Simulation summary

Crystal & Functional & Result \\
\hline
Fm$\bar{3}$m VN(100) deposited on Pnma LaLuO$_3$(100) & r²SCAN+rVV10 & shortest interatomic distance across the interface 2.01 Å; potential step due to the interface dipole 0.70 eV \\
C2/c Nb$_2$O$_5$(100) deposited on Fm$\bar{3}$m Mg$_2$Sn(111) & r²SCAN+rVV10 & ideal work of separation 0.93 J/m²; shortest interatomic distance across the interface 2.00 Å; potential step due to the interface dipole 1.41 eV \\